tetragonal Fr₄SnTe₄ [#114], (110) slab by r2SCAN+rVV10 (remark: perhaps lowered by a distortion) => γ_surf 0.20 J m⁻²
tetragonal germanium disulfide (GeS₂) [#122] by HSE06 => calculated energy band gap 3.70 eV; vs experiment: GeS2 (amorphous): optical gap 3.15 eV
tetragonal LaGa₃N₄ [#121], no spin by r2SCAN => calculated min. direct gap 1.65 eV
triclinic PdCuC [#1] by r2SCAN => cell volume per atom 12.0 Å³ per atom
monoclinic CoGeS₃ [#9] by r2SCAN => mass density 3.57 g cm⁻³, ΔE vs. competing phases 74 meV/atom, cohesion energy 3.88 eV atom⁻¹
tetragonal thallium indium diselenide (TlInSe₂) [#140] by HSE06+D3 => net magnetization 0.00 μ_B/atom
monoclinic GdNbSiN₄ [#14] by r2SCAN+rVV10 => calculated min. direct gap 1.73 eV
monoclinic aluminum niobate (AlNbO₄) [#13] by r2SCAN => ΔHf -3.08 eV atom⁻¹
monoclinic GaNbSbO₅ [#14] by r2SCAN+rVV10 => cell volume per atom 13.0 Å³ per atom
triclinic YNb₃C₃ [#1] by PBEsol => ΔHf -0.58 eV atom⁻¹
tetragonal Ag₂SiO₅ [#88] by r2SCAN => mass density 5.29 g cm⁻³, ΔE vs. competing phases 241 meV/atom, cohesion energy 4.05 eV atom⁻¹, DOS at the Fermi level 0.16 per eV per atom
orthorhombic ZrNiPt [#62] by r2SCAN => net magnetization 0.00 μ_B/atom
orthorhombic TaOsIr [#65] by r2SCAN => incompressibility 328 GPa
cubic Lu₃GaC [#221] by PBEsol => shear modulus μ 79.8 GPa, E 187 GPa
orthorhombic Bi₂PdHfO₆ [#46] by r2SCAN+rVV10 => cell volume per atom 14.8 Å³ per atom
monoclinic AgGaSiO₅ [#15] by r2SCAN => cell volume per atom 13.9 Å³ per atom
orthorhombic Cu₂SiO₃ [#19] by r2SCAN => net magnetization 0.00 μ_B/atom
GaAl3O6 [P-1] by r2SCAN+rVV10 => ΔHf -3.04 eV atom⁻¹
GdAlO2 [P4/mmm] by r2SCAN => cell volume per atom 12.5 Å³ per atom
MnFeB2 [I41md] by PBEsol => incompressibility 293 GPa
orthorhombic Ni₄GeAs [#62] by r2SCAN => mass density 8.86 g cm⁻³, ΔE vs. competing phases 46 meV/atom, cohesion energy 4.45 eV atom⁻¹, DOS at the Fermi level 0.32 per eV per atom
orthorhombic ScCr₂Co [#74] by r2SCAN => ΔHf -0.10 eV atom⁻¹
cubic KCuNiF₆ [#216] by HSE06 => ΔHf -2.17 eV atom⁻¹
tetragonal VTe₄ [#124] by a test of r2SCAN+rVV10's magnetic order (no splitting calculated) (remark: not an altermagnet) => average altermagnetic spin splitting (HSE06) 0.000 eV